[G0W0@ωB97X-D3(BJ)//ωB97X-D3(BJ)] gaseous ReOF, name: fluorooxorhenium (remark: not checked against measurements): binding energy of occupied level 7 counted down from the HOMO, degenerate levels counted once = 14.4 eV, binding energy of occupied level 8 counted down from the HOMO, degenerate levels counted once = 16.0 eV, binding energy of occupied level 9 counted down from the HOMO, degenerate levels counted once = 16.4 eV, binding energy of occupied level 10 counted down from the HOMO, degenerate levels counted once = 17.3 eV, binding energy of occupied level 11 counted down from the HOMO, degenerate levels counted once = 29.6 eV, binding energy of occupied level 12 counted down from the HOMO, degenerate levels counted once = 36.8 eV
[G0W0@ωB97X-D3(BJ)//ωB97X-D3(BJ)] gaseous BCl2Br, name: bromodichloroborane: binding energy of occupied level 7 counted down from the HOMO, degenerate levels counted once = 17.6 eV